Calculated properties

At the WC level, cubic ScIrCu₆ in #225 shows a mean density of states in a window of roughly ±0.2 eV centred on EF of 0.485 states/eV per atom.
According to PBEsol, hexagonal platinum monoboride in #194 has a mean density of states in a window of roughly ±0.2 eV centred on EF of 0.532 states/eV per atom and a mean Fermi velocity ⟨vF⟩ of 5.211 10⁵ m/s.